{"formula": "gaseous TiCpF", "case": "name: (cyclopentadienyl)fluorotitanium", "xc": "ωB97M-V without VV10//ωB97X-D3(BJ)", "dipole moment μ [D]": 2.62}
{"formula": "the reaction CH3N(CH2)CH2C(CH3)(O)O* → CH3N(CH2)CH2* + CH3C(O)O* on Cu(111)", "xc": "optB88-vdW//rev-vdW-DF2", "remark": "the same calculation in rev-vdW-DF2 missed its lab check", "Ea from the adsorbed reactant [eV]": 0.54}
{"formula": "bare W(110)", "case": "C atom (bonded to 3 C and Ru; one of 3 alike) of intact adsorbed (2,4-dimethylpentadienyl)(ethylcyclopentadienyl)ruthenium, coverage 0.88 per nm²", "xc": "r²SCAN ΔSCF on r²SCAN+rVV10 geometries", "remark": "not checked against measurements; partly dissociated, with a bond stretched by over 18%", "core-level C 1s binding-energy shift (relative to C bonded to 3 C and Ru in gaseous Ru(EtCp)(dmpd), 1.43, 1.43, 1.50 and 2.15 Å from its heavy neighbours, after adding the adsorbate-free surface's work function) [eV]": -0.34, "initial-state part of the C 1s shift (relative to C bonded to 3 C and Ru in gaseous Ru(EtCp)(dmpd), 1.43, 1.43, 1.50 and 2.15 Å from its heavy neighbours, after adding the adsorbate-free surface's work function) [eV]": 2.08, "final-state (screening) part of the C 1s shift (relative to C bonded to 3 C and Ru in gaseous Ru(EtCp)(dmpd), 1.43, 1.43, 1.50 and 2.15 Å from its heavy neighbours, after adding the adsorbate-free surface's work function) [eV]": -2.42}
{"formula": "the gas-phase dissociative electron attachment e⁻ + Zr(SiCl3)Cl3 → ZrCl3⁻ + SiCl3", "xc": "r²SCAN-D4//ωB97X-D3(BJ)", "remark": "not checked against measurements; a ground state's spin is unsure", "0 K thermochemical limit for the reaction [eV]": 1.03}